Calculated properties

When the point defect N_{Br} in Li6NBr3 [Ibca] (8e (0, 0.25, 0.14), under optimal growth conditions for forming this defect) is calculated with r2SCAN with HSE06 band edges (remark: further charges may be stable), the formation energy with the Fermi level at midgap is 2.83 eV.
We ran r2SCAN on a (1 0 0)-oriented Sc2ZrCu surface [P4/mmm] (outermost layer half a plane of Sc, subsurface ZrCu) and found that its directionally averaged tensile surface stress is 1.0 N/m.
When the point defect Si_{P} in K3AlP2 [P-1] (Wyck. 2i, x/a = 0.5, y/b = 0.83, z/c = 0.32) is calculated with r2SCAN+rVV10 with HSE06 band edges (remark: further charges may be stable), the unpaired-spin count for q = 0 is 1 and the unpaired-spin count for q = -1 is 0.00.
We ran r2SCAN with HSE06 band edges on the point defect O_{i} in CaTi2O5 [Pbam] (remark: further charges may be stable) and found that its unpaired-spin count for q = +3 is 1, its unpaired-spin count for q = +2 is 0.00, its unpaired-spin count for q = 0 is 0.00 and its unpaired-spin count for q = -2 is 0.00.
We ran r2SCAN on the (001) surface of AgPdRhO4 [Imma] (ending in half a plane of Ag over 2 O) and found that its average surface energy of the two slab faces is 1.27 J/m^2 and its mean surface stress (f_xx + f_yy)/2 (tension positive) is -0.1 N/m.
We ran HSE06 on the (001) surface of Ag2B2SeS3 [C2] (ending in S over B, from the bulk band edges) and found that its electron affinity (EA) is 3.56 eV.
When N on O's site in Y3ScO6 [R-3] (site 18f at 0.03 0.21 0.4) is calculated with r2SCAN with HSE06 band edges, the (+3/+2) thermodynamic transition level above the valence band edge is 0.90 eV, the (+3/+2) thermodynamic transition level below the conduction band edge is 5.31 eV, the (0/-1) thermodynamic transition level above the valence band edge is 2.37 eV and the (0/-1) thermodynamic transition level below the conduction band edge is 3.85 eV.
When the point defect Li_{Ca} in CaWO4 [I41/a] (under the most favorable growth conditions for the defect) is calculated with r2SCAN with HSE06 band edges (remark: further charges may be stable), the formation energy with the Fermi level at midgap is 0.64 eV.
When LaPtCl [R-3m] is calculated with r2SCAN+rVV10, the electron affinity E_EA of the free-standing monolayer is 3.94 eV, the monolayer thickness between outermost atomic centers is 7.53 Å, the layer strain upon isolation from the bulk is -0.9 %, the bulk layer spacing d is 9.88 Å and the closest atomic contact between neighboring layers is 3.54 Å.
When a (0001)-oriented trigonal V6C5 surface (outermost layer half a plane of C, subsurface 3 V) is calculated with r2SCAN, the E_surf is 3.50 J/m^2.
We ran r2SCAN on a (1 1 0)-oriented ordered Cd0.75Zn0.25O surface [Pmn21] (outermost layer Cd, subsurface O and Cd) and found that its E_surf is 0.98 J/m^2.
When the point defect V_{Cl} in Cs2GeCl6 [Fm-3m] is calculated with r2SCAN+rVV10 with HSE06 band edges, the (+1/0) thermodynamic transition level above the valence band edge is 2.53 eV, the (+1/0) thermodynamic transition level below the conduction band edge is 0.94 eV, the (0/-1) thermodynamic transition level above the valence band edge is 3.08 eV and the (0/-1) thermodynamic transition level below the conduction band edge is 0.38 eV.